Task: estimate the r2SCAN with HSE06 band edges result for a NbCrN contact to Ge(110) (remark: this method failed its lab check).
Answer: electron barrier height 0.50 eV and hole barrier height 0.15 eV

Q: What does r2SCAN+rVV10 give for diamond-type C(001) with an Ag(111) overlayer?
A: The film–substrate separation is 2.08 angstrom.